Computed values

hydroxylated m-HfO₂(001) at a bridging OH coverage of 7.6 nm⁻², F atom (bonded to Hf of the surface) of reacted F2 (split into 2 × F (on Hf)), coverage 0.95 per nm²
functional: r²SCAN+rVV10
remark: other products may be lower
length of the F-Hf bond to the substrate: 1.96 Å
vertical offset Δz from the highest non-H atom of the pre-adsorption surface: 0.8 Å